- ZrCo5NiSi6 (space group Cmm2): LAK calculated band gap 0.00 eV
- SnHg₃S₄ (space group P4̄3m, #215): GW (G₀W₀@r2SCAN) calculated band gap 0.98 eV
- YNiAl₃(001) (space group Pnma, #62), 15.8 Å film: HSEsol calculated band gap 0.00 eV
- TiMo₆(010) (space group Fmmm, #69), 11.1 Å film: PBEsol calculated band gap 0.00 eV
- MoPd₁₂(001) (space group Im3̄, #204), 11.0 Å film: PBEsol calculated band gap 0.00 eV
- Nb₅W₂(100) (space group I4/mmm, #139), 6.4 Å film: HSE06 calculated band gap 0.00 eV
- Pd8Al, (001) film, about 8 Å thick, with In for the outermost Al: optPBE-vdW calculated band gap 0.00 eV
- GaAl₂In₃P₃Sb₃ (space group Pmm2, #25): HSEsol calculated band gap 0.57 eV
- Sr₂TaO₄(100) (space group I4/mmm, #139), 8.0 Å film: HSE06 calculated band gap 0.00 eV
- Co₂Ga₂Ge(101̄0) (space group P3̄m1, #164), 10.2 Å film: PBEsol calculated band gap 0.00 eV
- MgZrSe₂(101̄0) (space group P6₃/mmc, #194), 9.6 Å film: HSE06 calculated band gap 0.00 eV
- NiIn₃(100) (space group P4₂/mnm, #136), 16.9 Å film: HSE06 calculated band gap 0.00 eV
- Tl2SnF2Cl4 (space group C2/m): r2SCAN+rVV10 calculated band gap 3.28 eV
- La₂ZnPtO₆(112̄0) (space group R3̄, #148), 8.5 Å film: HSE06 calculated band gap 2.18 eV
- CsRbAu2SSe (space group Pm): HSE06 calculated band gap 2.31 eV
- CrSbSe(001) (space group P2₁3, #198), 12.6 Å film: PBEsol+DMFT calculated band gap 0.00 eV